hydrogenated amorphous carbon (a-C:H) with 36% H (modelled as C96H54), one H2 molecule; transition-state theory on rev-vdW-DF2 on r2SCAN+rVV10 geometries (remark: the same calculation in r2SCAN+rVV10 missed its lab check on average over such films; the glass is a bond-switching model; uncertain by an order of magnitude or more; a real film may be far more permeable); common logarithm of the infinite-dilution permeability in mol m⁻¹ s⁻¹ Pa⁻¹ at T = 25 °C (median of 5 supercells): -26.4; common logarithm of the infinite-dilution permeability in mol m⁻¹ s⁻¹ Pa⁻¹ at T = 200 °C (median of 5 supercells): -21.5; common logarithm of the infinite-dilution permeability in mol m⁻¹ s⁻¹ Pa⁻¹ at T = 400 °C (median of 5 supercells): -19.1
x = 1.5 composition of a-SiOₓ modeled by Si44O66, one H2O molecule, at one cell's bottleneck, in a ring of 10 Si and 9 O atoms, centred 2.52 Å from the nearest atom of the undisturbed glass, closest contact H to O 1.76 Å; transition-state theory on r2SCAN+rVV10 (remark: not checked against measurements; the glass is a bond-switching model; uncertain by an order of magnitude or more; a real film may be far more permeable); common logarithm of that cell's permeation coefficient in mol/(m s Pa) for a dilute gas at 200 °C: -13.9; common logarithm of that cell's permeation coefficient in mol/(m s Pa) for a dilute gas at 400 °C: -14.2; common logarithm of that cell's permeation coefficient in mol/(m s Pa) for a dilute gas at 900 °C: -14.4